Within PET-MAD-S 1.6+D3(BJ) (machine-learned potential), CI3F (Pnma) is found to have a formation energy of -0.3 eV per atom.
rhombohedral PbCd3Te4 (R3m, rhombohedral) was studied in LAK (remark: doubtful: it includes the strain energy of another functional's geometry), where its formation energy equals -0.5 eV per atom.
Within GGA-PBEsol, orthorhombic HgMg2SeTe2 (C222, orthorhombic) is found to have a formation energy of -0.6 eV per atom.
tetragonal RhCuSn3 (I4mm, tetragonal) was studied in BEEF-vdW, where its formation energy equals -0.1 eV per atom.
rhombohedral AgCu (R-3m, rhombohedral) was studied in SCAN+rVV10, where its formation energy equals 0.1 eV per atom.
hexagonal Sn4C2TeSe (P-6m2, hexagonal) was studied in HSE, where its formation energy equals 0.7 eV per atom.
Within HSE, MgCdZn4Se6 (P3m1) is found to have a formation energy of -0.9 eV per atom.
Within BEEF-vdW, hexagonal BiSF (P63mc, hexagonal) is found to have a formation energy of -1.3 eV per atom.